Simulation summary

We ran DFT-r2SCAN on Ca2RhZn6 (P-3m1) and found that its net magnetic moment μ is 0.00 μ_B/atom.

We ran r²SCAN+U+rVV10 on CuMnO2 (C2/m) and found that its net magnetic moment μ is 0.00 μ_B/atom.

We ran r²SCAN+rVV10 on Sc2TiN (Immm) and found that its net magnetic moment μ is 0.00 μ_B/atom.

When BaAu3Si2 (C2/m) is calculated with DFT-r2SCAN, the net magnetic moment μ is 0.00 μ_B/atom.

When Pb2LuTaO6 (Fm-3m) is calculated with DFT-HSE06, the net magnetic moment μ is 0.00 μ_B/atom.

We ran DFT-r2SCAN on BaZn2(AsO4)2 (P21/c) and found that its net magnetic moment μ is 0.00 μ_B/atom.

We ran r²SCANh on Ca3GeN3 (R-3) and found that its net magnetic moment μ is 0.00 μ_B/atom.

When Ba2MgO3 (C2/c) is calculated with DFT-r2SCAN, the net magnetic moment μ is 0.00 μ_B/atom.

We ran DFT-r2SCAN on LuRhIn (Pnma) and found that its net magnetic moment μ is 0.00 μ_B/atom.

We ran DFT-r2SCAN on CuC4NH3I (P-1) and found that its net magnetic moment μ is 0.00 μ_B/atom.

We ran DFT-r2SCAN on Ba2MgB6O12 (R-3) and found that its net magnetic moment μ is 0.00 μ_B/atom.

When MgCd2Te3 (Cc) is calculated with HSEsol, the net magnetic moment μ is 0.00 μ_B/atom.

When Sr3Nb2O8 (R-3m) is calculated with DFT-r2SCAN, the net magnetic moment μ is 0.00 μ_B/atom.

We ran HSE06+D3 on ordered CdSe0.2S0.8 (R3m) and found that its net magnetic moment μ is 0.00 μ_B/atom.

We ran DFT-r2SCAN on Ti2WPd (Fm-3m) and found that its net magnetic moment μ is 0.00 μ_B/atom.

When Li5Bi (P-3m1) is calculated with DFT-r2SCAN, the net magnetic moment μ is 0.00 μ_B/atom.

We ran r²SCAN+rVV10 on TiGe (P213) and found that its net magnetic moment μ is 0.00 μ_B/atom.

When Pr3Ga5O12 (Ia-3d) is calculated with DFT-r2SCAN (remark: 4f moments left out), the net magnetic moment μ is 0.00 μ_B/atom.

We ran DFT-r2SCAN on V11Al4 (P42/mnm) and found that its net magnetic moment μ is 0.00 μ_B/atom.

We ran r²SCAN+rVV10 on Bi24CrSb7Te48 (Cm) (remark: the magnetic order is undecided) and found that its net magnetic moment μ is 0.04 μ_B/atom.

We ran DFT-r2SCAN on KLiZnS2 (I-4m2) and found that its net magnetic moment μ is 0.00 μ_B/atom.

We ran DFT-r2SCAN on PdAuPb (Cmcm) and found that its net magnetic moment μ is 0.00 μ_B/atom.

We ran DFT-r2SCAN on Nb8Os (I4/mmm) and found that its net magnetic moment μ is 0.00 μ_B/atom.

When Ga2Te3 (Imm2) is calculated with DFT-r2SCAN, the net magnetic moment μ is 0.00 μ_B/atom.

We ran BEEF-vdW on TaW (Fd-3m) and found that its net magnetic moment μ is 0.00 μ_B/atom.

We ran rev-vdW-DF2 on VSe2 (P63/mmc) (remark: the magnetic order is undecided) and found that its net magnetic moment μ is 0.00 μ_B/atom.

We ran DFT-r2SCAN on TeSe (P1) and found that its net magnetic moment μ is 0.00 μ_B/atom.

We ran DFT-r2SCAN on orthorhombic NdNiO3 (remark: 4f moments left out) and found that its net magnetic moment μ is 0.20 μ_B/atom.

When GeW6O18 (Amm2) is calculated with DFT-r2SCAN, the net magnetic moment μ is 0.00 μ_B/atom.

We ran r²SCAN+rVV10 on Cs2MnS2 (Ibam) and found that its net magnetic moment μ is 0.00 μ_B/atom.

When CsAg2In (Pmmn) is calculated with DFT-r2SCAN, the net magnetic moment μ is 0.00 μ_B/atom.

We ran r²SCAN+rVV10 on Nd2N (R-3m) (remark: 4f moments left out) and found that its net magnetic moment μ is 0.23 μ_B/atom.